crystal & case & method & remark & segregation energy from its most stable site in bulk Ir (negative if bound) (most stable site) [eV] \\
\hline
H at the Σ9 (114)[11̄0] symmetric tilt boundary in face-centred cubic Ir & 0.8 solutes per nm² of boundary & r2SCAN & this method missed its lab check; a lower structure may exist & -0.80 \\